Computed values

| crystal | symmetry | theory | a* − b* |
|---|---|---|---|
| cubic NaAuSb | #216 | DFT (r2SCAN) | 5 |
| Li2CuSn2 | P-3m1 | DFT (r2SCAN) | 17 |
| cubic Li$_6$Co$_7$Al$_{16}$ | #225 | DFT (r2SCAN) | 13 |